First-principles data

MgZrPd2 (space group P4/mmm), neutral Pd-on-Mg antisite, 32-atom cell, from the pure elements
functional: DFT-r2SCAN
defect formation enthalpy ΔHf: 0.3 eV